DFT results

crystal & system & functional & remark & segregation energy to the free surface, referenced to a substitutional solute in bulk Ir, without solute migration to another surface site after cleavage (negative favours segregation) [eV] \\
\hline
Sn at the Σ3 symmetric tilt boundary with (111) boundary plane and [1-10] tilt axis in fcc Ir & solute coverage of one atom per 0.77 nm² & r²SCAN & not checked against measurements & -2.04 \\